{"compound": "FeAsTe", "space_group": "P21/c", "method": "r2SCAN", "electronic permittivity by r2SCAN": 21.33}
{"compound": "TaNbO4", "space_group": "I41", "method": "r2SCAN", "electronic permittivity by r2SCAN": 10.91}
{"compound": "CdAlBiTe", "space_group": "R3m", "method": "r2SCAN", "electronic permittivity by r2SCAN": 11.78}
{"compound": "Ag2GaAlTe4", "space_group": "I-4", "method": "r2SCAN", "electronic permittivity by r2SCAN": 8.67}